DFT results

| Crystal | Symmetry | Case | Theory | Remark | Result |
|---|---|---|---|---|---|
| HgNi | Pm-3m | -1.5% (001) biaxial strain | vdW-DF2 | - | density of electronic states g(E) within roughly 0.2 eV on either side of the Fermi level 0.719 states/eV per atom; mean Fermi velocity ⟨v_F⟩ 4.775 10⁵ m/s; strain-induced change in total energy 0.541 meV per atom; mean in-plane stress (negative in compression) -0.263 GPa |
| Sr2RuZnO6 | C2/m | - | WC | - | density of electronic states g(E) within roughly 0.2 eV on either side of the Fermi level 0.428 states/eV per atom; spin polarization near the Fermi level 92.66 %; largest on-site spin moment 1.203 Bohr magnetons |
| V2CGe | R3m | - | rSCAN | - | density of electronic states g(E) within roughly 0.2 eV on either side of the Fermi level 0.645 states/eV per atom; mean Fermi velocity ⟨v_F⟩ 2.942 10⁵ m/s; energy relative to the P63/mmc phase 35.56 meV per atom |
| full-Heusler CrCo2Al | - | (001) in-plane biaxial strain of +2%, no out-of-plane cell relaxation | DFT-LDA | - | density of electronic states g(E) within roughly 0.2 eV on either side of the Fermi level 1.110 states/eV per atom; mean Fermi velocity ⟨v_F⟩ 1.146 10⁵ m/s; spin polarization near the Fermi level 97.65 %; largest on-site spin moment 1.415 Bohr magnetons |
| YMn2Ga2C | P4/mmm | -2% uniaxial strain along [100] | r2SCAN meta-GGA | - | density of electronic states g(E) within roughly 0.2 eV on either side of the Fermi level 0.363 states/eV per atom; spin polarization near the Fermi level 36.30 %; largest on-site spin moment 2.849 Bohr magnetons; strain-induced change in total energy 3.978 meV per atom; uniaxial stress σ (positive in tension) -4.295 GPa |
| Zn2P | Fm-3m | - | HSE06 hybrid DFT | - | density of electronic states g(E) within roughly 0.2 eV on either side of the Fermi level 0.498 states/eV per atom; mean Fermi velocity ⟨v_F⟩ 8.187 10⁵ m/s |
| AgIn2SnBi | P3m1 | - | OFR2 | - | density of electronic states g(E) within roughly 0.2 eV on either side of the Fermi level 0.462 states/eV per atom |
| antiperovskite Lu3AlC | - | - | rev-vdW-DF2 | - | density of electronic states g(E) within roughly 0.2 eV on either side of the Fermi level 0.183 states/eV per atom |
| Pd2AgAs | Fm-3m | - | HISS | - | density of electronic states g(E) within roughly 0.2 eV on either side of the Fermi level 0.285 states/eV per atom; mean Fermi velocity ⟨v_F⟩ 9.484 10⁵ m/s |
| CaCo2Ge2 | I4/mmm | - | PBEsol+SOC | - | density of electronic states g(E) within roughly 0.2 eV on either side of the Fermi level 0.452 states/eV per atom |
| CaLaS2 | P4/mmm | - | HSE12s | - | density of electronic states g(E) within roughly 0.2 eV on either side of the Fermi level 0.272 states/eV per atom; mean Fermi velocity ⟨v_F⟩ 8.693 10⁵ m/s |
| Si5C | Imm2 | P = 6 GPa | HSE12s | - | density of electronic states g(E) within roughly 0.2 eV on either side of the Fermi level 0.027 states/eV per atom |
| VCrIr3Ni3 | P-6m2 | - | LAK | doubtful | density of electronic states g(E) within roughly 0.2 eV on either side of the Fermi level 0.779 states/eV per atom; spin polarization near the Fermi level 34.75 %; largest on-site spin moment 2.664 Bohr magnetons |
| Zn2Cu | P4/nmm | - | DFT (PBEsol) | - | density of electronic states g(E) within roughly 0.2 eV on either side of the Fermi level 0.214 states/eV per atom |
| ZrAuGa2 | P4/mmm | at 1.5 GPa | WC | - | density of electronic states g(E) within roughly 0.2 eV on either side of the Fermi level 0.365 states/eV per atom; mean Fermi velocity ⟨v_F⟩ 6.369 10⁵ m/s |
| Hf4N | Pm-3m | uniaxial [001] strain of -0.75% | r2SCAN meta-GGA | - | density of electronic states g(E) within roughly 0.2 eV on either side of the Fermi level 0.840 states/eV per atom; strain-induced change in total energy 0.575 meV per atom; uniaxial stress σ (positive in tension) -1.298 GPa |